Task: estimate the vdW-DF-cx result for monoclinic CaMg$_{3}$Se$_{4}$ (calcium magnesium selenide) (Cm) (-1.2% uniaxial strain along [010]).
Answer: average volume per atom 28.7 Å³/atom

Task: estimate the HSEsol result for rhombohedral intermetallic Mo$_{2}$Ti$_{3}$Mn (R-3m) (on the lattice of Ta2Ti3Mn) (remark: without LO-TO splitting).
Answer: ω$_{max}$(Γ) 398 cm⁻¹